Calculated properties

1. layered hexagonal GaN (layers constrained to be planar) co-doped with 4.17% Zn on the cation sublattice and 4.17% O on the anion sublattice, fully relaxed Ga46Zn2N46O2 supercell, one special quasi-random structure: r²SCAN+rVV10 (remark: not checked against measurements) a-axis lattice parameter 3.304 angstrom, unit-cell dimension along the c axis 4.705 angstrom
2. gas-phase negative ion formation via e⁻ + SbH2F → SbH2 + F⁻: CCSD(T)//ωB97X-D3(BJ) (remark: not checked against measurements) minimum energy thermochemically required for the reaction at 0 K 1.02 eV
3. aqueous equilibrium [Ti(H2O)7]⁴⁺ ⇌ [Ti(OH)(H2O)5]³⁺ + H2O + H⁺: ωB97M-V/C-PCM//B3LYP-D4 with no outer waters and a literature proton hydration energy (remark: the same calculation in ωB97M-V/SMD missed its lab check) −log₁₀ K_a (T = 25 °C) -37.3
4. clean Ru(0001) surface, reaction Ru(EtCp)2 → C14H17Ru* + H* (by C-H scission; Ru(EtCp)2 = bis(ethylcyclopentadienyl)ruthenium) at a full inhibitor layer of hexanethiol (bound by HexSH → C6H13S* + ½ H2; 5.7 per nm²), at a gas pressure of 10 Pa, in a 1.57 nm² simulation cell: transition-state theory on r²SCAN+rVV10 (remark: not checked against measurements; a structure isn't fully relaxed; from a constrained structure, not a true saddle; the inhibitors move aside, over an unknown barrier; with estimated vibrations) Arrhenius activation energy for reaction from the adsorbed state (250 °C) 5.75 eV, base-10 logarithm of the Arrhenius A factor for reaction from the adsorbed precursor state in s⁻¹ at 250 °C 12.8, base-10 logarithm of the unimolecular rate constant from the adsorbed state in s⁻¹ at 250 °C -42.6, base-10 logarithm of the reactive sticking coefficient, 250 °C -58.0
5. amorphous In-Ga mixed oxide with a molar In-to-Ga ratio of 1:2, Ga atom (bonded to 4 O; 3.98 Å from the defect) at an O vacancy (charge 0; the missing O was bonded to 4 Ga; nearest metals Ga at 1.8 Å, Ga at 2.1 Å, Ga at 2.3 Å, Ga at 2.3 Å and Ga at 3.2 Å): r2SCAN meta-GGA (remark: not checked against measurements; a learned potential made the glass; with the core hole its sign may differ) Ga 1s binding energy shift in the initial-state approximation, relative to the Ga mean in the pristine film 0.23 eV, initial-state chemical shift of the Ga 1s XPS binding energy from the same atom's defect-free value 0.24 eV
6. amorphous Ta2O5 film surface with an areal OH density of 4.7/nm², reaction MoCl5 → MoCl4* + Cl* at a full inhibitor layer of acetic acid (bound by AcOH + OH* → C2H3O2* + H2O; 3.9 per nm²), less one molecule per cell,, 1.27 nm² supercell: rev-vdW-DF2//r²SCAN+rVV10 (remark: not checked against measurements; in the adsorbed product the ligand only bridges to the surface; one patch of a glass that a learned potential made; the slab has a lower form) reaction energy with the products still adsorbed, referenced to the separated reactants -0.74 eV
7. gallium monoarsenide (GaAs), vacancy–N defect pair (V_As–N_As), q = -1: r2SCAN meta-GGA net atomic charge from Bader analysis for one Ga atom 6.0 Å from the center of the defect 0.65 e, net atomic charge from Bader analysis for one As atom 6.1 Å from the center of the defect -0.67 e, net atomic charge from Bader analysis for one Ga atom 6.6 Å from the center of the defect 0.65 e
8. amorphous HfO2 with 6.7 OH per nm², TiCl4 adsorbed, 1.19 nm² cell, gas at 10 Pa: transition-state theory on HSE06-D3(BJ)//r²SCAN+rVV10 (remark: not checked against measurements; includes a surface proton's move; one patch of a glass that a learned potential made; the adsorbed molecule has a nearly broken bond) log10(equilibrium coverage) of the molecularly adsorbed species at 250 °C, as a fraction of sites and with reactions neglected 0.0
9. clean W(110) surface, N atom (bonded to 2 H and N, and to W of the surface; one of 2 alike) of intact adsorbed N2H4, coverage = 0.88/nm2: r²SCAN ΔSCF on r²SCAN+rVV10 geometries (remark: its lab check passed, but had no case like this) Fermi-referenced N 1s XPS binding energy calibrated to a single measured peak 401.26 eV
10. Rh(acac)3 adsorbed on Si-terminated MnP-type RhSi(011) (axes b < a < c) precovered with 2.5 N(CH3)2 per nm², 1.58 nm² cell, acac: acetylacetonate: optB88-vdW//rev-vdW-DF2 (remark: the same calculation in rev-vdW-DF2 missed its lab check on clean surfaces; it binds differently on the clean surface) change in adsorption energy relative to the clean surface (positive = weaker binding) 0.34 eV
11. aqueous conversion of [Al(C6H13NO4)(OH)(H2O)4]²⁺ (octahedral, singlet, ligand bound by 1 carboxyl O, protonated at alcohol O ×2 and amine N) to [Al(C6H12NO4)(H2O)3]²⁺ (octahedral, singlet, ligand bound by 1 alcohol OH, 1 amine N and 1 carboxyl O, protonated at alcohol O and coordinated alcohol O), balanced by liquid water; ligand, in any protonation state: bicinate: PBE0-D3(BJ)/SMD//B3LYP-D4 with no outer waters (remark: not checked against measurements) standard Gibbs energy change at 25 °C -1.8 kJ mol⁻¹
12. lone Pd atom on unsupported monolayer 1H-MoS2 with one S vacancy on the upper face, under 2% in-plane biaxial tension: r²SCAN+rVV10 (remark: not checked against measurements) E_a for penetration of the sheet from above, from the landing site 4.96 eV, crossing barrier from the lower face to the upper face, with the landed adatom as initial state 2.99 eV
13. gas-phase reaction AlH2(OSiMe3) → AlH2 + OSiMe3: ωB97M(2)//PBE0-D3(BJ) (remark: not checked against measurements) bond dissociation enthalpy, ΔH_298 567.1 kJ mol⁻¹
14. carbon (C) (#227), Na interstitial: HSE06 hybrid DFT r_min(Na–C), charge state q = +1 1.72 angstrom, r_min(Na–C), charge state q = 0 1.72 angstrom
15. amorphous In-Ga-Zn oxide (In:Ga:Zn = 3:1:2), O atom (bonded to 2 In, 1 Ga and 1 Zn; to 2 In and 1 Ga without the defect; 3.23 Å from the defect) at interstitial H (charge -1; as a hydroxyl; nearest metals Ga at 2.4 Å, In at 2.6 Å, Zn at 2.7 Å, In at 2.7 Å and In at 2.9 Å): r2SCAN meta-GGA (remark: such values missed their lab check; a learned potential made the glass; metals trap two of the electrons, and in HSE06 such forms are almost never as stable as charge +1; includes a lasting rearrangement of the glass) electric quadrupole coupling constant C_Q of the O-17 nucleus 3.63 MHz, asymmetry η_Q of the quadrupole coupling tensor 0.55
16. dissociation of PFBr2 into PBr2 and F in the gas phase: B2GP-PLYP-D3(BJ)//ωB97X-D3(BJ) (remark: not checked against measurements) 0 K bond dissociation energy 4.79 eV
17. (3-aminopropyl)triethoxysilane adsorbed on bare β-Mo2N(001), molecular adsorption, coverage 0.69 nm⁻²: r²SCAN+rVV10 (remark: this method missed its lab check; the surface is metastable, as it has a lower form) binding energy to the surface (negative if bound) -3.07 eV
18. aqueous Si(OH)3-OSiH3 + F⁻ reaction (Si–O cleavage, SiO2 cluster model), no further explicit waters, etchant at 1 mol/L, associative path: PBE0-D3(BJ)/SMD//B3LYP-D4 (remark: this method missed its lab check; with so few waters the separated reactants lie too high, so the etchant seems too reactive) ΔG‡ at 25 °C (maximum rise in G from the reactants or any prior minimum) 37.9 kJ mol⁻¹, log10 of the Eyring rate constant per bond (s⁻¹) at 25 °C and 1 M etchant 6.2
19. amorphous In-Ga-Zn-O (In:Ga:Zn = 1:1:2), Ga atom (bonded to 4 O; 3.45 Å from the defect) at an O vacancy holding one H (charge -1; as H on metal; the missing O was bonded to 1 In, 1 Ga and 2 Zn; nearest metals Zn at 2.1 Å, In at 2.3 Å, Zn at 2.3 Å, Ga at 2.5 Å and Ga at 3.4 Å): r2SCAN meta-GGA (remark: not checked against measurements; a learned potential made the glass; metals trap two of the electrons, and in HSE06 such forms are almost never as stable as charge +1; includes a lasting rearrangement of the glass; without the cell's charged background, about 0.2 eV higher per unit of positive charge; with the core hole its sign may differ) Ga 1s binding energy shift in the initial-state approximation, relative to the Ga mean in the pristine film 0.77 eV, initial-state chemical shift of the Ga 1s XPS binding energy from the same atom's defect-free value 0.19 eV
20. amorphous InGaZnO4, Zn atom (bonded to 4 O; to 5 O without the defect; 2.14 Å from the defect) at an O vacancy (charge +2; the missing O was bonded to 2 In and 1 Zn; nearest metals Zn at 2.1 Å, In at 2.2 Å, In at 2.4 Å, Ga at 3.1 Å and Ga at 3.4 Å): LAK on r²SCAN geometries (remark: such values missed their lab check; a learned potential made the glass; the sign means little, as η is near 1) ⁶⁷Zn quadrupolar coupling constant C_Q 21.3 MHz
21. indium monophosphide (InP), phosphorus–indium divacancy (V_P–V_In), charge-state-specific ground-state geometry: r2SCAN meta-GGA defect relaxation volume in charge state +1 at E_F = E_VBM 3.2 Å3, charge-state +1 relaxation volume, Fermi level pinned to the conduction band edge 16.9 Å3, minimum dE_f/dε over defect orientations for biaxial tensile strain in the (001) plane, q = +1, E_F at the VBM -40 meV/%, biaxial strain coefficient of the defect formation energy ((001) plane, tensile positive), highest value over all orientations, charge state +1, Fermi energy at the valence-band edge 1 meV/%, strain derivative of the defect formation energy for uniaxial stress along [110] (tensile strain positive), charge state +1, E_F at the VBM, minimum over defect orientations -35 meV/%, formation energy change per unit tensile strain under [110] uniaxial stress, highest value over orientations, q = +1, E_F at the valence band maximum 8 meV/%
22. nitrided SiO2 on 4H-SiC(11-20), mean line of the regular C atoms inside the 4H-SiC in a stack: PBEsol on HSE06 geometries (remark: one small model of the interface) σ(ΔE_B) over atoms for C 1s (initial state) 0.06 eV
23. aluminium nitride (AlN), N–S defect pair (N_i–S_N), charge 0, atom: Al with 4 N at 1.86 to 2.31 Å and 1 S at 2.14 Å, 2.1 Å from the defect: r2SCAN meta-GGA QTAIM atomic charge of Al in the ground state 2.40 e, Δq_Bader(Al) relative to the pristine bulk 0.00 e
24. gas-phase reaction MoOF4 + Si(CH3)(OSiH3)3 → Mo(OSi(OSiH3)3)(CH3)F4, second reactant: a molecular model of a methyl; surface modeled: a low-k organosilicate: ωB97X-D3(BJ) Hirshfeld charge of Mo in the first reactant 1.13 e, reacting Si-C bond distance in reactant 2 1.84 angstrom, Mayer bond index for the Si-C bond that reacts in the second reactant 1.22, partial atomic charge (Hirshfeld) on the reacting silicon of the second reactant 0.57 e